First-principles data

At the LDA level, TaSn3S5TeSe2 (space group No. 6) shows a mean density of states in a window of roughly ±0.4 eV centred on EF of 0.233 states/eV per atom.
At the r2SCAN level, PtAlSi (space group No. 216) (remark: doubtful: two programs disagree under PBEsol) shows a bulk resistivity at room temperature of 9 μΩ·cm.
At the PBEsol level, AgAl2O3Br (space group No. 8) shows an atomic volume of 15 Å³ per atom.
According to r²SCAN+D3(BJ)-ATM, hafnium(IV) sulfide (HfS2) (space group No. 186) has an atomic volume of 23 Å³ per atom.
At the HSE06 level, Ba3In4O9 (space group No. 146) shows a calculated band-gap energy of 3.1 eV.
At the PET-MAD-S 1.6 (machine-learned potential) level, AgAuCuSbSe4 (space group No. 16) shows a formation enthalpy of 0.1 eV atom⁻¹.
At the rVV10 level, Ti2SSeTe2 (space group No. 156) (remark: without LO-TO splitting) shows an ω_max(Γ) of 320 cm-1.
According to rSCAN, CaZn2Al2 (space group No. 123) has a mean density of states in a window of roughly ±0.2 eV centred on EF of 0.263 states/eV per atom.
According to rVV10, ZnSiSe3 (space group No. 148) has a formation enthalpy of -0.3 eV atom⁻¹.
At the rVV10 level, ThOHBr (space group No. 166) shows a formation enthalpy of -2.4 eV atom⁻¹.
At the PET-OMat-S+D3(BJ) (machine-learned potential) level, zinc orthosilicate-III (sheared by +4.5% between the [001] and [010] axes) (remark: without LO-TO splitting) shows an ω_max(Γ) of 992 cm-1.
At the r2SCAN level, InGaAlSb3 (space group No. 8) shows an avg. distance from Ga to its 4 NNs of 2.679 angstrom and an avg. distance from In to its 4 NNs of 2.808 angstrom.